| compound | case | functional | remark | Ea of the reverse step, with the products adsorbed apart as the reference [eV] |
|---|---|---|---|---|
| HF(a) → F(a) + H(a) on the Mo(110) surface predosed with oxygen to a coverage of 10.7 atoms/nm² | 1.12 nm² cell | optB88-vdW//rev-vdW-DF2 | the same calculation in rev-vdW-DF2 missed its lab check on clean surfaces' barriers; the layer rearranges into a lower form than its reference; the layer has a lower arrangement that the search missed | 1.97 |